Simulation summary

| Crystal | Space group | Case | Method | Remark | Result |
|---|---|---|---|---|---|
| lead metagermanate | Cm, monoclinic | +2% uniaxial deformation along [100] | PBE | doubtful: it relaxed to a cell whose proportions differ from the given one's by over 8% | strain energy 0.458 meV atom⁻¹; uniaxial normal stress (compression negative) 0.442 GPa |
| ordered Sn0.2Ge0.8S0.2Se0.8 | C2/m, monoclinic | +1% isotropic strain within the (001) plane | rev-vdW-DF2 | - | strain energy 1.590 meV atom⁻¹; ⟨σ_∥⟩ (tension positive) 1.097 GPa |
| Au2AgIn2 | P3m1, trigonal | +1.5% isotropic strain within the (0001) plane | PBE+D3(BJ) | - | strain energy 2.666 meV atom⁻¹; ⟨σ_∥⟩ (tension positive) 1.647 GPa |
| ordered Ba0.5Sr0.5HfO3 | P4/mmm, tetragonal | (001) biaxial strain, ε_∥ = +1.5%, ε_⊥ = 0 | PBEsol | doubtful | strain energy 7.834 meV atom⁻¹ |
| Bi3AsSe6 | - | sheet, uniaxial ε = +2.4% along the shortest lattice translation | PET-MAD-S 1.6 (machine-learned potential) | - | strain energy 2.633 meV atom⁻¹; σ_2D (uniaxial, tensile positive) 1.224 N/m |
| In4Ga2P3As3 | Cm, monoclinic | -1.5% uniaxial deformation along [001] | MACE-MPA-0 (machine-learned potential) | - | strain energy 1.379 meV atom⁻¹; uniaxial normal stress (compression negative) -1.131 GPa |
| SnSb2Te4 | - | sheet, uniaxial ΔL/L_0 = +3% along the in-plane direction orthogonal to a shortest lattice vector | PBEsol | - | strain energy 4.849 meV atom⁻¹; σ_2D (uniaxial, tensile positive) 2.275 N/m |
| ordered WSe0.25S1.75 | R3m, rhombohedral | (0001) biaxial strain, ε_∥ = +1%, ε_⊥ = 0 | LDA | - | strain energy 3.202 meV atom⁻¹; ⟨σ_∥⟩ (tension positive) 2.995 GPa |